Compound; Symmetry; Case; Theory; Energy of formation [eV]
Co3NiSi8; Cmmm; neutral antisite Co on the Si sublattice (next to 4 Co), 24-atom cell, chemical potentials of the pure elements; DFT-PBEsol; 1.29